CsRbNaAlH$_6$ (space group F$\bar{4}$3m) ((001) biaxial strain, ε = -1%) was studied in PET-MAD-S 1.6 (machine-learned potential), where its ΔE vs. the undeformed cell equals 0.395 meV per atom and its ⟨σ$_∥$⟩ (tension positive) equals -0.443 GPa.
HfIn$_3$N$_4$ (space group Pm$\bar{3}$m) ((110) biaxial strain, ε = +1.6%) was studied in GFN1-xTB (tight binding), where its ΔE vs. the undeformed cell equals 5.321 meV per atom and its ⟨σ$_∥$⟩ (tension positive) equals 3.497 GPa.
Within MACE-MPA-0 (machine-learned potential), Fe7Ga (space group I4/mmm) (+3% biaxial strain in the (110) plane, other dimensions held) is found to have a ΔE vs. the undeformed cell of 25.15 meV per atom and a ⟨σ$_∥$⟩ (tension positive) of 10.51 GPa.
Within PBEsol, Li$_3$AgCl$_4$ (space group R3m) ((0001) biaxial strain, ε = +1%) is found to have a ΔE vs. the undeformed cell of 0.453 meV per atom and a ⟨σ$_∥$⟩ (tension positive) of 0.338 GPa.